| compound | symmetry | case | method | result |
|---|---|---|---|---|
| Ti5VRh6 | Immm | (001) surface, 18.1 Å film | BEEF-vdW | density of states within about 0.2 eV of the Fermi level 0.851 states/eV per atom |
| ZrRh6Ge4 | P-6m2 | Sn substituting for Ge (6-fold site), 12.5% Sn | DFT-HSE06 | density of states within about 0.4 eV of the Fermi level 0.297 states/eV per atom |